{"compound": "rhombohedral YCrO₃", "space_group": "R3̄c", "method": "DFT (LDA)", "theoretical band gap [eV]": 1.2}